crystal  method  misfit strain for the best symmetry-preserving match to Ni(111) [%]  smallest commensurate supercell area on Ni(111) with at most 2% strain [Å²]  in-plane strain for the best simple epitaxial match to the nickel (111) substrate [%]
α-F3Fe  r2SCAN+U  4.4  68  4.4